Crystal & Symmetry & Method & Remark & Energy of mixing from Ti2WP2 and Ti2MoP2 in the P4/mbm structure [meV/atom] \\
\hline
MoP$_4$Ti$_4$W & P4/m, no. 83 & WC & doubtful: it includes the strain energy of another functional's geometry & -0.876 \\